Calculated properties

Pd at the coincidence interface between Cu(111) and bilayer graphene, one solute atom per 0.66 nm², matched at 12:13 surface cells, rotated by 16.1°, graphene strained by -1.5% and -1.5%
functional: RPBE+D4
remark: the same calculation in r2SCAN missed its lab check; an idealized interface, with no sites tried inside the graphene
change in Griffith work of interfacial separation per solute atom (Rice-Wang, negative if embrittling), solute on the copper fracture surface: 0.07 eV

hcp Ru Σ13 (31-40)[0001] symmetric tilt grain boundary containing S, one solute atom per 0.83 nm²
functional: RPBE
remark: only its sign in r2SCAN was checked against measurements; the host has moments that may be an artifact
change in Griffith work of interfacial separation per solute atom (Rice-Wang, negative if embrittling), solute at the energetically preferred site on either fracture surface: -2.79 eV

Th-segregated Ir(111)/TiN(001) coincidence interface, one solute atom per 1.02 nm², matched at 16:11 surface cells, rotated by 4.3°, TiN strained by 3.6% and 0.3%
functional: RPBE
remark: the same calculation in r2SCAN missed its lab check; an idealized interface, with no sites tried inside the TiN
Rice-Wang strengthening energy per solute atom (positive = strengthening, negative = embrittling), solute remaining on the TiN surface: 2.96 eV

P substituting for Al at the coincidence interface of Al3Sc(111) with Ti-terminated TiN(111), one solute atom per 0.87 nm², matched at 1:4 surface cells, rotated by 0°, TiN strained by -3.4% and -3.4%
functional: RPBE
remark: the same calculation in r2SCAN missed its lab check; an idealized interface, with no sites tried inside the TiN; the conductor would break within itself first
Rice-Wang strengthening energy per solute atom (positive = strengthening, negative = embrittling), solute remaining on the TiN surface: -0.65 eV

(11-22) twin boundary in WC-type TaN with interstitial O, one solute atom per 0.84 nm²
functional: PBEsol
remark: not checked against measurements
change in Griffith work of interfacial separation per solute atom (Rice-Wang, negative if embrittling), solute at the energetically preferred site on either fracture surface: -1.49 eV

Nb at the Σ5 (310)[001] symmetric tilt grain boundary in fcc Cu, one solute atom per 0.81 nm²
functional: RPBE
remark: only its sign in r2SCAN was checked against measurements
change in Griffith work of interfacial separation per solute atom (Rice-Wang, negative if embrittling), solute kept at the site where cleavage finds it: 1.60 eV

Se segregant at the N-terminated Cu(111)/TiN(111) coincidence interface, one solute atom per 0.66 nm², matched at 4:3 surface cells, rotated by 30°, TiN strained by -2.4% and -2.4%
functional: RPBE
remark: the same calculation in r2SCAN missed its lab check; an idealized interface, with no sites tried inside the TiN
Rice-Wang strengthening energy per solute atom (positive = strengthening, negative = embrittling), solute remaining on the TiN surface: -0.17 eV

P substituting for Ti at the coincidence interface of C54 TiSi2(001) with Ta-terminated WC-type TaN(0001), one solute atom per 1.38 nm², matched at 7:19 surface cells, rotated by 4.2°, TaN strained by -1.2% and -1.8%, with a the shortest axis and c the longest
functional: PBEsol
remark: the same calculation in r2SCAN missed its lab check; an idealized interface, with no sites tried inside the TaN; may depend strongly on the coverage; the conductor would break within itself first
Rice-Wang strengthening energy per solute atom (positive = strengthening, negative = embrittling), solute remaining on the TaN surface: -1.98 eV

substitutional Co on Si sites at the Σ11 (113)[1-10] symmetric tilt grain boundary of fluorite-type NiSi2, one solute atom per 0.72 nm²
functional: r2SCAN
remark: not checked against measurements; the cut leaves faces that lie above the crystal's plain ones
change in Griffith work of interfacial separation per solute atom (Rice-Wang, negative if embrittling), solute at the energetically preferred site on either fracture surface: 0.71 eV
work of separation with solute minus that without, per area (solute at the most stable site of either fracture surface): 0.16 J/m^2
solute segregation energy to the free surface of NiSi2, substitutional bulk reference, most favourable site on either fracture surface (negative favours segregation): 0.34 eV

gold at the coincidence-lattice interface of copper (111) with the nitrogen-terminated (0001) face of WC-type TaN, one solute atom per 0.66 nm², matched at 4:3 surface cells, rotated by 30°, TaN strained by -0.6% and -0.6%
functional: PBEsol
remark: the same calculation in r2SCAN missed its lab check; an idealized interface, with no sites tried inside the TaN; the fracture surfaces are metastable
Rice-Wang strengthening energy per solute atom (positive = strengthening, negative = embrittling), solute remaining on the TaN surface: 0.33 eV

Ru at the coincidence interface of Rh(111) with Ta-terminated WC-type TaN(0001), one solute atom per 1.00 nm², matched at 16:13 surface cells, rotated by 13.9°, TaN strained by 1.5% and 1.5%
functional: r2SCAN
remark: this method missed its lab check; an idealized interface, with no sites tried inside the TaN; the host has moments that may be an artifact; the conductor would break within itself first
Rice-Wang strengthening energy per solute atom (positive = strengthening, negative = embrittling), solute remaining on the TaN surface: -0.58 eV
change in work of separation per unit area, solute on the TaN fracture surface: -0.09 J/m^2

V at the Σ5 (210)[001] symmetric tilt grain boundary in bcc Mo, one solute atom per 0.89 nm²
functional: PBEsol
remark: only its sign in r2SCAN was checked against measurements; the fracture surfaces are metastable
change in Griffith work of interfacial separation per solute atom (Rice-Wang, negative if embrittling), solute at the energetically preferred site on either fracture surface: -0.08 eV

fcc Ir Σ7 (321)[-111] symmetrical tilt boundary containing Sn, one solute atom per 0.83 nm²
functional: PBEsol
remark: only its sign in r2SCAN was checked against measurements
change in Griffith work of interfacial separation per solute atom (Rice-Wang, negative if embrittling), solute kept at the site where cleavage finds it: -1.72 eV

Sb substituting for Si at the coincidence interface of Si-terminated CoSi2(111) with bcc Ta(110), one solute atom per 1.22 nm², matched at 5:8 surface cells, rotated by 24.7°, Ta strained by 0.5% and -1.5%
functional: PBEsol
remark: the same calculation in r2SCAN missed its lab check; an idealized interface, with no sites tried inside the Ta; the conductor would break within itself first
change in Griffith work of interfacial separation per solute atom (Rice-Wang, negative if embrittling), solute on the tantalum fracture surface: -1.73 eV

W substituting for Al at the coincidence interface of Al-terminated θ-CuAl2(001) with Ta-terminated WC-type TaN(0001), one solute atom per 1.08 nm², matched at 3:15 surface cells, rotated by 15°, TaN strained by 0.1% and -3.7%
functional: RPBE
remark: the same calculation in r2SCAN missed its lab check; an idealized interface, with no sites tried inside the TaN; a lower, rearranged form isn't counted; the conductor would break within itself first; the fracture surfaces are metastable
Rice-Wang strengthening energy per solute atom (positive = strengthening, negative = embrittling), solute remaining on the TaN surface: 1.30 eV

Al-site Zr at the symmetric tilt grain boundary with (112) boundary plane and [1-10] tilt axis in θ-CuAl2, one solute atom per 0.83 nm²
functional: RPBE
remark: not checked against measurements; the fracture surfaces are metastable
change in Griffith work of interfacial separation per solute atom (Rice-Wang, negative if embrittling), solute at the energetically preferred site on either fracture surface: 0.18 eV

Nb at the coincidence interface of Mo(110) with N-terminated WC-type TaN(0001), one solute atom per 1.05 nm², matched at 15:14 surface cells, rotated by 0.4°, TaN strained by 1.4% and -0.7%
functional: RPBE
remark: the same calculation in r2SCAN missed its lab check; an idealized interface, with no sites tried inside the TaN; the fracture surfaces are metastable
Rice-Wang strengthening energy per solute atom (positive = strengthening, negative = embrittling), solute remaining on the TaN surface: -1.50 eV

Si at the coincidence-site interface formed by Ir(111) and wurtzite-type AlN(000-1) with N termination, one solute atom per 0.77 nm², matched at 4:3 surface cells, rotated by 30°, AlN strained by 1% and 1%
functional: r2SCAN
remark: this method missed its lab check; an idealized interface, with no sites tried inside the AlN; the fracture surfaces are metastable; includes a transfer of charge that parted faces wouldn't have
Rice-Wang strengthening energy per solute atom (positive = strengthening, negative = embrittling), solute remaining on the AlN surface: -1.57 eV
change in work of separation per unit area, solute on the AlN fracture surface: -0.33 J/m^2